RbKNa4H6 in C2/m was studied in HSE06, where its calculated energy band gap equals 4.02 eV. Within HSE06, IrCu3 in Pmmm is found to have a calculated energy band gap of 0.00 eV. Within rev-vdW-DF2, LaIBr2 in Cmc21 is found to have a calculated energy band gap of 2.51 eV. Ga2Te3 in I41md (+1.5% biaxial strain in the (001) plane, other dimensions held) was studied in HSE06, where its calculated energy band gap equals 1.78 eV. When unstrained Ga2Te3 (F-43m) is measured, the band gap is 1.1 eV (298 K).